Ca2Rh2In7Sn (Cm), far pair / HSE06 (remark: doubtful: it includes the strain energy of another functional's geometry) / interaction energy of the pair (negative for attraction): 0.153 eV
Be6Cd2Zn4Te11Br (P3m1), far pair / r2SCAN / interaction energy of the pair (negative for attraction): -1.680 eV
Cu4Al7NiO16 (P2/m), far pair / r2SCAN (remark: doubtful: the cells may differ in a second way, such as a distortion that only some of them made, so their differences needn't come from the stated change) / interaction energy of the pair (negative for attraction): 0.595 eV
SrMo6PS7 (P1), middle pair / CHGNet 0.3.0 (machine-learned potential) (remark: doubtful: the cell, or its vacuum, may be too small for this result) / interaction energy of the pair (negative for attraction): -0.261 eV
AuSi$_7$C$_8$ (P1, #1), pair arrangement: intermediate / N12 / interaction energy of the pair (negative for attraction): -0.479 eV
Zn$_2$Pt$_{16}$Si$_9$ (P1, #1), well-separated dopants / SevenNet-l3i5 (machine-learned potential) (remark: doubtful: the cells may differ in a second way, such as a distortion that only some of them made, so their differences needn't come from the stated change) / interaction energy of the pair (negative for attraction): -0.373 eV
Bi8Se5Cl (Cm), close pair / rVV10 / interaction energy of the pair (negative for attraction): -0.068 eV
Au$_2$Ag$_2$GaSn$_7$ (Cm, #8), near pair / SevenNet-0 (machine-learned potential) (remark: doubtful) / interaction energy of the pair (negative for attraction): -0.019 eV